Calculated properties

α-cristobalite SiO2(101) with 4.9 single silanols per nm², etch step (*CH2)SiF(CH3)2 + H2O(g) → *CH3 + SiF(CH3)2(OH)(g) (H2O breaking the last Si-C back bond), 1.63 nm² cell by HSE06-D3(BJ)//r²SCAN+rVV10 (remark: not checked against measurements) => E<sub>ads</sub> = E(surface + reactant) − E(surface) − E(reactant) -0.64 eV, overall reaction energy (isolated reactants to isolated products) -0.47 eV, energy of the separated products relative to the separated reactants for the best site found -0.53 eV, energy change on forming the adsorbed products from the separated reactants -1.15 eV, energy required to desorb the volatile reaction product 0.68 eV
MoO<sub>2</sub>Cl<sub>2</sub>* → MoO<sub>2</sub>Cl* + Cl* on I-precovered, Si-terminated Mo<sub>3</sub>Si(110) (5.9 I/nm²), 1.35 nm² cell by rev-vdW-DF2 (remark: this method missed its lab check on clean surfaces' barriers; the barrier may be far too high, as the path may not begin at the reactant's lowest pose; the layer rearranges into a higher form than its reference, and a lower one may exist; it binds differently on the clean surface) => transition-state destabilisation relative to the clean surface, both energies referenced to the gas (positive = less stable) 3.05 eV
near-interface O vacancy with added NH, for a-SiO<sub>2</sub> on a-InGaZnO<sub>4</sub>, 0.7 Å into the amorphous InGaZnO4 from interface 2 by HSE06 (remark: one site in one model; a metastable level; the passivant doesn't stay bonded at the defect; this method missed its lab check) => +1/0 trap level above the valence band edge of amorphous InGaZnO<sub>4</sub> 1.12 eV
(NH<sub>2</sub> + H)/AlN(10-10) at full coverage (one NH<sub>2</sub> atop each surface Al, one H atop each surface N), band of the antisymmetric N-C stretch of CH3 bonded to N (mixed with the rock of CH3 bonded to N; the lower in wavenumber of 2 such; one mode per cell) at the reacting site after the step N-H* + Hf(NMe2)4 → N-Hf(NMe2)3* + HNMe2, 0.9 nm² cell by r²SCAN+rVV10 (remark: noisy force constants; the product may have lower forms) => harmonic frequency 1127 cm-1
gas-phase Cr(C<sub>6</sub>H<sub>6</sub>)(CO)<sub>2</sub>⁺ production via e⁻ + Cr(C<sub>6</sub>H<sub>6</sub>)(CO)<sub>3</sub> → Cr(C<sub>6</sub>H<sub>6</sub>)(CO)<sub>2</sub>⁺ + CO + 2e⁻ by B2GP-PLYP-D3(BJ)//ωB97X-D3(BJ) (remark: not checked against measurements; the double hybrid and the other functionals disagree; spin-contaminated) => E<sub>th</sub> (thermochemical, 0 K) 9.77 eV
thermal ALD of Cu on Cu(111) from Cu(acac)2, then CH3CH2OH, doses: 10 Pa for 2 s then 100 Pa for 10 s, with 5 s purges, acac: acetylacetonate by a mean-field microkinetic model on r²SCAN+rVV10//rev-vdW-DF2 (worse than guessing on published processes) (remark: this model missed its lab check; the precursor already loosens a ligand as it lands; the model has no sink for the precursor's carbon, so any that stays limits growth; self-limited growth, with solid C favoured) => net Cu loading per cycle at T = 300 °C 1.4 atoms/nm²
gas-phase protolysis WH2Cp2 + CH3CH(CH3)OH → WH(CH3CH(CH3)O)Cp2 + H2 by ωB97M-V//ωB97X-D3(BJ) => Eckart tunneling coefficient of the highest-lying transition state at 100 °C 4.4, Eckart tunneling coefficient of the highest-lying transition state at 200 °C 2.2, Eckart tunneling coefficient of the highest-lying transition state at 300 °C 1.7, Eckart tunneling coefficient of the highest-lying transition state at 400 °C 1.4
gas-phase ligand exchange MoO2(acac)2 + Al(CH3)2Cl → MoO2(acac)Cl + Al(acac)(CH3)2, acac: acetylacetonate by transition-state theory with Eckart tunneling on ωB97M-V//ωB97X-D3(BJ) (remark: not checked against measurements; overstated, as the saddle lies below the reactants) => base-10 logarithm of the high-pressure-limit probability of reaction per collision at 100 °C 0.0, base-10 logarithm of the high-pressure-limit probability of reaction per collision at 200 °C -0.2, base-10 logarithm of the high-pressure-limit probability of reaction per collision at 300 °C -1.0, base-10 logarithm of the high-pressure-limit probability of reaction per collision at 400 °C -1.8